With r2SCAN+rVV10, we obtain for β-GaHO2 (010) a surface formation energy of 0.97 J m-2.